We ran LAK on r2SCAN geometries on an O atom (bonded to 3 Ga; 2.74 Å from the defect) at an O vacancy holding two H (charge 0; as two H on metals; the missing O was bonded to 1 In and 2 Ga; nearest metals Ga at 2.1 Å, Ga at 2.4 Å, In at 2.5 Å, Ga at 2.9 Å and Ga at 3.3 Å) in amorphous mixed oxide of indium, gallium and zinc in the atomic proportions 1:4:1 (remark: such values missed their lab check; a learned potential made the glass) and found that its nuclear quadrupole coupling constant C_Q of ¹⁷O is 5.13 MHz.
When an O atom (bonded to 2 In and 2 Zn; 2.86 Å from the defect) at an O vacancy (charge +2; the missing O was bonded to 2 In and 1 Zn; nearest metals In at 2.3 Å, Zn at 2.3 Å, In at 2.7 Å, Zn at 2.8 Å and Zn at 2.9 Å) in In-Zn-O in the amorphous phase (In:Zn at. ratio 1:3) is calculated with r2SCAN meta-GGA (remark: such values missed their lab check; a learned potential made the glass; the sign means little, as η is near 1), the nuclear quadrupole coupling constant C_Q of ¹⁷O is -2.40 MHz and the asymmetry parameter η of the electric field gradient tensor is 0.90.
We ran r2SCAN meta-GGA on an O atom (bonded to 2 In and 2 Zn at 1.97 to 2.26 Å) in amorphous InGaZnO4 of low density (5.24 g/cm³) (defect-free, quenched sample 7) (remark: such values missed their lab check; a learned potential made the glass) and found that its nuclear quadrupole coupling constant C_Q of ¹⁷O is -1.79 MHz and its asymmetry parameter η of the electric field gradient tensor is 0.84.
We ran HSE06 on r2SCAN geometries on an O atom (bonded to 2 In and 2 Zn; 2.99 Å from the defect) at interstitial H (charge -1; as H on metal; nearest metals In at 1.8 Å, In at 2.1 Å, Zn at 2.2 Å, Zn at 2.8 Å and Ga at 3.0 Å) in amorphous In-Ga-Zn oxide (In:Ga:Zn = 4:1:1) (remark: such values missed their lab check; a learned potential made the glass; the structure isn't a minimum in HSE06; usually not the lowest form at this charge) and found that its nuclear quadrupole coupling constant C_Q of ¹⁷O is -2.37 MHz.
When an O atom (bonded to 2 In and 2 Zn; 2.39 Å from the defect) at an O vacancy holding one H (charge -1; as H on metal; the missing O was bonded to 1 In and 2 Zn; nearest metals Zn at 1.6 Å, Zn at 1.9 Å, In at 2.0 Å, Zn at 3.0 Å and Zn at 3.1 Å) in amorphous mixed oxide of indium, gallium and zinc in the atomic proportions 1:1:2 is calculated with HSE06 on r2SCAN geometries (remark: such values missed their lab check; a learned potential made the glass; it may ionize in a larger cell; metals trap two of the electrons, and in HSE06 such forms are almost never as stable as charge +1), the nuclear quadrupole coupling constant C_Q of ¹⁷O is -2.32 MHz.
When an O atom (bonded to 4 In at 2.06 to 2.26 Å) in In-Ga-O in the amorphous phase (In:Ga at. ratio 3:1) (defect-free, melt-quenched sample 2) is calculated with HSE06 on r2SCAN geometries (remark: such values missed their lab check; a learned potential made the glass), the nuclear quadrupole coupling constant C_Q of ¹⁷O is -2.84 MHz.
When an O atom (bonded to 2 In, 1 Ga and 1 Zn; 3.69 Å from the defect) at interstitial H (charge +1; as a hydroxyl; nearest metals Zn at 2.4 Å, In at 2.7 Å, Ga at 2.8 Å, In at 2.8 Å and Zn at 3.0 Å) in amorphous mixed oxide of indium, gallium and zinc in the atomic proportions 5:1:3 is calculated with HSE06 on r2SCAN geometries (remark: such values missed their lab check; a learned potential made the glass), the nuclear quadrupole coupling constant C_Q of ¹⁷O is -1.24 MHz.
We ran r2SCAN meta-GGA on an O atom (bonded to 1 In and 3 Zn; 3.55 Å from the defect) at interstitial H (charge +1; as a hydroxyl; nearest metals Zn at 2.4 Å, In at 2.7 Å, In at 2.7 Å, Zn at 2.8 Å and In at 2.9 Å) in In-Zn-O in the amorphous phase (In:Zn at. ratio 2:1) (remark: such values missed their lab check; a learned potential made the glass; includes a lasting rearrangement of the glass) and found that its nuclear quadrupole coupling constant C_Q of ¹⁷O is 1.99 MHz and its asymmetry parameter η of the electric field gradient tensor is 0.33.
When an O atom (bonded to 1 In and 3 Zn; 3.88 Å from the defect) at an O vacancy holding one H (charge +1; as H on metal; the missing O was bonded to 4 In; nearest metals In at 1.9 Å, In at 2.2 Å, In at 2.5 Å, Zn at 2.9 Å and In at 2.9 Å) in In-Zn-O in the amorphous phase (In:Zn at. ratio 1:2) is calculated with LAK on r2SCAN geometries (remark: such values missed their lab check; a learned potential made the glass), the nuclear quadrupole coupling constant C_Q of ¹⁷O is 3.06 MHz.
When an O atom (bonded to 3 In and 1 Zn; 2.90 Å from the defect) at an O vacancy (charge 0; the missing O was bonded to 2 In and 2 Zn; nearest metals In at 1.8 Å, Zn at 2.0 Å, Zn at 2.1 Å, In at 2.4 Å and Zn at 3.2 Å) in amorphous In-Ga-Zn oxide (In:Ga:Zn = 3:1:1) is calculated with r2SCAN meta-GGA (remark: such values missed their lab check; a learned potential made the glass), the nuclear quadrupole coupling constant C_Q of ¹⁷O is 2.03 MHz and the asymmetry parameter η of the electric field gradient tensor is 0.70.
We ran LAK on r2SCAN geometries on an O atom (bonded to 1 In and 2 Ga; to 2 In without the defect; 2.24 Å from the defect) at interstitial H (charge -1; as H on metal; nearest metals In at 1.7 Å, In at 2.0 Å, Ga at 3.2 Å, Ga at 3.5 Å and In at 3.5 Å) in amorphous In-Ga oxide (In:Ga = 1:1) (remark: such values missed their lab check; a learned potential made the glass; usually not the lowest form at this charge; includes a lasting rearrangement of the glass) and found that its nuclear quadrupole coupling constant C_Q of ¹⁷O is 4.91 MHz.
We ran r2SCAN meta-GGA on an O atom (bonded to 2 In and 2 Zn at 1.96 to 2.12 Å) in amorphous mixed oxide of indium, gallium and zinc in the atomic proportions 5:1:6 (defect-free, melt-quenched sample 3) (remark: such values missed their lab check; a learned potential made the glass) and found that its nuclear quadrupole coupling constant C_Q of ¹⁷O is 3.34 MHz and its asymmetry parameter η of the electric field gradient tensor is 0.46.
When an O atom (bonded to 3 Zn at 1.90 to 1.95 Å) in amorphous mixed oxide of indium, gallium and zinc in the atomic proportions 2:1:2 (defect-free, melt-quenched sample 3) is calculated with r2SCAN with semicore states (remark: such values missed their lab check; a learned potential made the glass; the sign means little, as η is near 1), the nuclear quadrupole coupling constant C_Q of ¹⁷O is 3.64 MHz.
We ran r2SCAN meta-GGA on an O atom (bonded to 4 In; 3.49 Å from the defect) at interstitial H (charge -1; as a hydroxyl; nearest metals In at 2.4 Å, In at 2.5 Å, In at 2.6 Å, In at 2.7 Å and In at 2.9 Å) in amorphous mixed oxide of indium, gallium and zinc in the atomic proportions 10:1:1 (remark: such values missed their lab check; a learned potential made the glass; the structure isn't a minimum in HSE06; it may ionize in a larger cell; metals trap two of the electrons, and in HSE06 such forms are almost never as stable as charge +1; includes a lasting rearrangement of the glass) and found that its nuclear quadrupole coupling constant C_Q of ¹⁷O is 2.10 MHz and its asymmetry parameter η of the electric field gradient tensor is 0.31.
We ran r2SCAN meta-GGA on an O atom (bonded to 4 In; 2.60 Å from the defect) at an O vacancy holding one H (charge -1; as H on metal; the missing O was bonded to 3 In; nearest metals In at 1.8 Å, In at 1.9 Å, In at 2.2 Å, In at 3.5 Å and In at 3.5 Å) in amorphous In2O3 (a-In2O3) (remark: such values missed their lab check; a learned potential made the glass; it may ionize in a larger cell; metals trap two of the electrons, and in HSE06 such forms are almost never as stable as charge +1) and found that its nuclear quadrupole coupling constant C_Q of ¹⁷O is -3.51 MHz and its asymmetry parameter η of the electric field gradient tensor is 0.34.
When an O atom (bonded to 2 In and 1 Ga at 1.83 to 2.21 Å) in amorphous mixed oxide of indium, gallium and zinc in the atomic proportions 3:1:2 (defect-free, melt-quenched sample 4) is calculated with LAK on r2SCAN geometries (remark: such values missed their lab check; a learned potential made the glass), the nuclear quadrupole coupling constant C_Q of ¹⁷O is 4.61 MHz.